F on the O site (F_O) in sinoite (Si2N2O) (spin magnetic moments of 0 and 1 μB in charge states +1 and 0, respectively) was studied in HSE06 + one-dimensional multiphonon theory (remark: one charge is never the lowest (negative U); one vibration describes it poorly; from an extrapolated curve; other routes probably dominate; such values missed their lab check badly, and real capture can be far faster), where its direct multiphonon-emission cross section for conduction-band electron capture at room temperature, q = +1 equals 1.8e-15 cm², its direct multiphonon-emission cross section for conduction-band electron capture at 150 K, q = +1 equals 1.2e-16 cm², its direct multiphonon-emission cross section for conduction-band electron capture at 450 K, q = +1 equals 6.9e-15 cm², its electron capture coefficient Cn at room temperature by direct multiphonon capture, initial charge state +1 equals 3.1e-08 cm³/s and its Eσ for electron capture near 300 K, initial charge state q = +1 equals 0.10 eV. Within harmonic transition-state theory on RPBE//rev-vdW-DF2, the elementary step *SiClI → *SiI + *Cl on the Ni/Si-terminated (010) facet of NiSi in the cell setting with b < a < c is found to have a log10 k_fwd (s⁻¹) at 200 °C of 6.1, a log10 k_fwd (s⁻¹) at 300 °C of 7.3, a log10 k_fwd (s⁻¹) at 400 °C of 8.1 and a log10 kb (s⁻¹ per site, unit coverages) at 300 °C of 4.6. a single neon atom on a suspended single-layer 1H-MoSe2 membrane with one selenium atom missing from its upper side was studied in RPBE-D3(0) on r2SCAN+rVV10 geometries (remark: r2SCAN+rVV10 missed its lab check on the few such cases measured), where its signed depth of the upper-side physisorption well (negative if bound) equals -0.056 eV. Within rev-vdW-DF2//r2SCAN+rVV10, NH2 on fluorinated r-GeO2(110) with terminal and bridging F densities of 5.6 and 5.6 nm⁻² (non-dissociative adsorption, θ = 0.93 nm⁻²) (remark: not checked against measurements; depends on the slab's thickness) is found to have a binding energy to the surface (negative if bound) of -0.26 eV. An ordered monolayer of the aminosilane C15H36N2Si (O-H* + R-SiMe2(NMe2) → O-SiMe2R* + HNMe2, R = 11-aminoundecyl) on OH-terminated α-quartz SiO2(0001) with 9.7 geminal OH groups per nm² (Γ = 2.44 molecules nm⁻², 2/cell) was studied in rev-vdW-DF2 (remark: this kind of calculation missed its lab check; such tilts were far too large), where its mean θ_tilt (tail axis to surface normal) equals 58.5 °. A surface Si atom (bonded to 3 Si, and to Ni of the adsorbate; level with the adsorbate-free surface's top heavy atom) beside the adsorbed product of the step Si-H* + Ni(iPr-amd)2 → Si-Ni(iPr-amd)* + HiPr-amd (iPr-amd = N,N'-diisopropylacetamidinato) on H-covered Si(100)-p(2×1) with all dimers doubly occupied (one H per dimer Si) (areal coverage of 0.85 per square nanometer) was studied in r2SCAN ΔSCF on r2SCAN+rVV10 geometries (remark: its lab check passed, but had no case like this; the product may have lower forms), where its EB(Si 2p3/2) (adsorbate-free surface E_vac = 0, calibrated to one experimental line) equals 103.45 eV, its binding energy offset of the silicon 2p3/2 photoemission peak from the substrate's own peak equals -0.40 eV, its Si 2p3/2 CLS in the initial-state approximation, relative to the substrate peak equals -0.33 eV and its relaxation contribution to the Si 2p3/2 chemical shift with respect to the substrate peak equals -0.07 eV. Within DFT-r2SCAN, H interstitial in amorphous In-Si-Zn-O (In:Si:Zn = 3:1:2) (N = 145 atoms, sample 3) (remark: a learned potential made the glass; the activation energy is too high, to judge by measurements on In-Ga-Zn oxides) is found to have an effective long-range hopping barrier with the deepest site as energy zero, charge +1 of 1.21 eV. Within RPBE on rescaled r2SCAN geometries, a free-standing (001) slab, 0.55 nm thick, of HfSi2 in #63 (3-atomic-layer film with current flowing along [100] at 300 K) (remark: not checked against measurements) is found to have a width-normalized ballistic conductance of 5.51 G₀/nm, a specific ballistic conductance Gb/A of 0.775 ×10¹⁵ S/m², a Sharvin conductance per unit area relative to the bulk value of 2.04 and a (σ/τ)/(σ/τ)_bulk at equal constant τ of 1.81. Within DFT-r2SCAN, an O atom (bonded to 4 In; 3.08 Å from the defect) at an O vacancy holding two H (charge +2; as one H on metal and a hydroxyl; the missing O was bonded to 2 In and 1 Zn; nearest metals Zn at 1.9 Å, In at 2.3 Å, In at 2.5 Å, Zn at 2.7 Å and In at 3.4 Å) in amorphous InZnO_x (In/Zn = 5/1) (remark: not checked against measurements; a learned potential made the glass; without the cell's charged background, about 0.2 eV higher per unit of positive charge; with the core hole its sign may differ) is found to have an initial-state ΔBE(O 1s) vs. the O mean in the defect-free film of 0.01 eV and an initial-state O 1s core-level binding energy shift relative to the same atom in the defect-free structure of 0.04 eV. Within DD-PBE0 on HSE06 geometries, substitutional Al neighboring the C self-interstitial (Al_C–C_i) in cubic diamond (C) (charge -2, spin 1/2, about Cs symmetry, nucleus: Al with 5 C at 1.80 to 2.04 Å, part of the defect, 2.4 Å from the atom with the most spin) is found to have an e²qQ/h of ²⁷Al of -8.06 MHz and a spin density integrated over the atom's Voronoi cell of 0.002 electrons. Be on the Ga site neighboring an O monovacancy (Be_Ga–V_O) in β-Ga2O3 in #12 (4 O around the Ga site (mean 1.84 Å) and 3 Ga around the O site (mean 1.91 Å), M = 1 μ_B for charge 0, 0 μ_B for charge -1, charge -1 in its metastable form) was studied in DFT-r2SCAN (remark: one charge is never the lowest (negative U); such energies were too low in their lab check), where its E_abs for electron photoemission to the conduction band from q = -1 (vertical) equals 1.87 eV. the formation of COOH* and H* from HCOOH* on the Rh(111) slab with Cp preadsorbed at a surface density of 1.3 nm⁻² (cell cross-section 1.57 nm^2) was studied in RPBE//rev-vdW-DF2, where its ETS − EIS, with the adsorbed reactant as initial state equals 0.60 eV and its Ea,rev (from separately adsorbed products) equals 1.09 eV. Interstitial Co in NbSi2 in P6222 was studied in PBEsol on r2SCAN geometries (remark: not checked against measurements), where its E_sol(Co) vs. bulk Co equals 0.96 eV. Within HSE06 on r2SCAN geometries, a Ga atom (bonded to 4 O; 2.56 Å from the defect) at an O vacancy holding two H (charge +2; as one H on metal and a hydroxyl; the missing O was bonded to 2 Ga and 1 Zn; nearest metals Ga at 1.9 Å, Ga at 1.9 Å, Ga at 3.5 Å, Zn at 3.8 Å and Ga at 3.8 Å) in amorphous GaZnO_x (Ga/Zn = 1/1) (remark: such values missed their lab check; a learned potential made the glass; includes a lasting rearrangement of the glass) is found to have a NQCC C_Q for Ga-71 of -28.9 MHz. Within DFT-PBEsol, a 3-atom Mg cluster on TiN(111) capped by 1 ML O occupying the N sites of the following layer (unreacted adsorbed state) (remark: the same calculation in r2SCAN+rVV10 missed its lab check; an idealized termination) is found to have a heaped or upright minus flat-lying energy difference of 1.57 eV. the aqueous cleavage of the Si-P bond of SiF3-PH2 (a cluster model of phosphorus-doped silicon) by F⁻ (microsolvated by 3 extra waters, 1 mol/L etchant, associative route) was studied in LC-ωPBE-D3(BJ)/SMD//B3LYP-D4 (remark: this method missed its lab check), where its Gibbs energy of activation at 25 °C taken as the largest increase from the reactants or any preceding minimum equals 52.1 kJ mol⁻¹ and its base-10 logarithm of the per-bond Eyring rate in s⁻¹ at 25 °C and an etchant concentration of 1 mol L⁻¹ equals 3.7. Within r2SCAN with semicore states, an O atom (bonded to 3 Ga at 1.83 to 1.87 Å) in amorphous In-Ga oxide (In:Ga = 1:2) (defect-free, quenched sample 7) (remark: such values missed their lab check; a learned potential made the glass) is found to have a ¹⁷O quadrupole coupling constant (C_Q) of 5.51 MHz. Sb diffusion via vacancies in CuAl2 in #140 (replacing aluminum, with an aluminum-site vacancy as its partner) was studied in RPBE on r2SCAN geometries (remark: not checked against measurements), where its binding energy of the solute–vacancy pair (positive values mean binding) equals 0.26 eV. Within harmonic transition-state theory on rev-vdW-DF2, the surface step dmap* + H2O2* → Hdmap* + OOH* over the (111) facet of Cu (Hdmap: 1-dimethylamino-2-propanol, dmap: 1-dimethylamino-2-propoxide) (remark: this method missed its lab check on barriers) is found to have a base-10 logarithm of the per-site forward rate constant in s⁻¹ at 200 °C and unit coverages of 10.8, a base-10 logarithm of the per-site forward rate constant in s⁻¹ at 300 °C and unit coverages of 11.2, a base-10 logarithm of the per-site forward rate constant in s⁻¹ at 400 °C and unit coverages of 11.5 and a log10 kb (s⁻¹ per site, unit coverages) at 300 °C of 13.1. Within HISS, a Si dangling bond (backed by two Si and one Ge, a model of the Pb1 centre) near the interface of SiO2 on Si0.75Ge0.25(001) strained to the silicon lattice (1.0 Å into the Si0.75Ge0.25 from interface 1, total charge 0, reaction: Si-F + H2O → Si-OH + HF) (remark: one path at one site in one model; a higher saddle may be missing; not checked against measurements) is found to have an E(TS) w.r.t. isolated passivated site (q = 0) + gas-phase H2O of 1.39 eV. Within r2SCAN+rVV10, the band of the Si-O stretch of O bonded to two Hf and Si (mixed with the skeletal bend at Si bonded to three C and O; one mode per cell) at the reacting site after the step SiMe3(NMe2) → SiMe3* + NMe2* on clean (-111) facet of m-HfO2 (supercell cross-section 1.3 nm²) (remark: the product may have lower forms) is found to have a proportion of the band due to the named motion of 59 %. C on O's site next to W on Hf's site in HfZrO4 in Pc (polar orthorhombic phase, Hf and Zr in alternate (001) planes, charge +1, spin 1/2, on the O site with 2 Hf and 1 Zr at a mean 2.11 Å, about C1 symmetry) was studied in r2SCAN on HSE06 geometries (remark: this charge is never the stable one), where its summed spin population Σρ(C) equals 0.53 electrons, its summed spin population Σρ(Hf) equals 0.00 electrons, its summed spin population Σρ(O) equals 0.30 electrons, its summed spin population Σρ(W) equals 0.17 electrons and its summed spin population Σρ(Zr) equals 0.00 electrons. Within HISS, model 2 of the a-HfO2/a-SiO2 interface with a nearby O vacancy and added N (d_int = 0.3 Å (in a-HfO2, from interface #1)) (remark: one site in one model; the passivant doesn't stay bonded at the defect; includes a wider rearrangement of the stack; its depth differs with its charge; the same calculation in HSE06 missed its lab check) is found to have an ε(+4/+1) − E_VBM, a-HfO2 of 1.69 eV. Within r2SCAN ΔSCF on r2SCAN+rVV10 geometries, a C atom (bonded to 2 H, C and Ga; C-C 1.53 Å, C-Ga 2.00 Å) of intact adsorbed GaEt3 on pristine (-111) facet of m-ZrO2 (areal coverage of 0.75 per square nanometer) (remark: not checked against measurements) is found to have a C 1s XPS binding-energy shift relative to C bonded to 2 H, C and Ga in gas-phase TEG of -0.92 eV, an initial-state C 1s core-level binding-energy shift relative to C bonded to 2 H, C and Ga in GaEt3(g) of 0.29 eV and a final-state (screening) part of the C 1s shift (relative to C bonded to 2 H, C and Ga in gaseous GaEt3) of -1.21 eV. Within optB88-vdW//rev-vdW-DF2, CH3 adsorbed on Ru(0001) precovered with 2.9 tmm per nm² (1.02 nm² cell, tmm: trimethylenemethane) (remark: the same calculation in rev-vdW-DF2 missed its lab check on clean surfaces) is found to have a ΔE_ads (negative for stable adsorption) of -1.68 eV and a ΔE_ads relative to the clean surface (positive = weaker adsorption) of 0.65 eV. An O atom (bonded to 4 In; 3.83 Å from the defect) at interstitial H (charge +1; as a hydroxyl; nearest metals In at 2.7 Å, In at 2.7 Å, In at 2.8 Å, Ga at 3.1 Å and In at 3.5 Å) in amorphous In-Ga oxide (In:Ga = 3:1) was studied in HSE06 on r2SCAN geometries (remark: such values missed their lab check; a learned potential made the glass), where its ¹⁷O quadrupole coupling constant (C_Q) equals 3.40 MHz. Within HSE06-D3(BJ)//r2SCAN+rVV10, the ligand transfer F* + SiHCl(CH3)2 → H* + SiFCl(CH3)2, which hands H to a top Mg atom (originally bonded to 5 F) on (110)-oriented MgF2 surface (1.58 nm^2 surface supercell) (remark: r2SCAN+rVV10 missed its lab check on barriers; a lower path may exist; the barrier may be largely the molecule's release from another site; the ligand ends on another atom) is found to have a max_(i<j) (Ej − Ei) along the reaction path, including desorption of 2.00 eV. Within rev-vdW-DF2//r2SCAN+rVV10, the otherwise clean (10-10) surface of β-Si3N4 at an adsorbed HBr coverage of 2.3 nm⁻² (1.32 nm^2 surface supercell) (remark: a rebuilt layer, which a real surface needn't reach) is found to have a ΔE_vac vs. the unmodified surface (referenced to the potential deep in the slab) of -0.48 eV. Within transition-state theory with Eckart tunneling on CCSD(T)//ωB97X-D3(BJ) (ωB97X-V for some structures), the gas-phase silylation WOF4 + SiHCl3 → WO(SiCl3)F3 + HF (remark: not checked against measurements; its basis overbinds saddles with such heavy atoms, so the barrier is probably too low) is found to have a log10(k∞/cm³ molecule⁻¹ s⁻¹) at 100 °C of -43.6, a log10(k∞/cm³ molecule⁻¹ s⁻¹) at 200 °C of -37.5, a log10(k∞/cm³ molecule⁻¹ s⁻¹) at 300 °C of -33.5 and a log10(k∞/cm³ molecule⁻¹ s⁻¹) at 400 °C of -30.7. the reaction H2* + O* → OH* + H* on Si-terminated Mo3Si(110) precovered with 14.8 Si per nm² (cell cross-section 1.35 nm^2) was studied in RPBE//rev-vdW-DF2 (remark: the layer has a lower arrangement that the search missed; the barrier may be too high, as the path starts above the reactants' lowest state; the surface itself rearranges; a lower path, on which other bonds change too, may exist; it binds differently on the clean surface), where its transition-state energy relative to that on the clean surface, both referenced to the gas phase equals 0.81 eV. a-SnO2:H_i (N = 156 atoms, sample 1) was studied in DFT-r2SCAN (remark: a learned potential made the glass; the activation energy is too high, to judge by measurements on In-Ga-Zn oxides), where its effective long-range hopping barrier with the deepest site as energy zero, charge +1 equals 1.32 eV. mercury-doped GaAs (F-43m) with a dopant concentration of 6.9×10²⁰ atoms/cm³ (3.12% of the gallium replaced) (regularly spaced neutral dopants, constrained to the pristine r2SCAN cell, no SO coupling) was studied in TASK on r2SCAN geometries (remark: the same calculation in HSE06 missed its lab check), where its upward shift of the absorption onset energy equals 0.262 eV, its optical effective mass of the valence-band holes equals 0.409 m₀ and its unscreened plasma frequency equals 1.52 eV.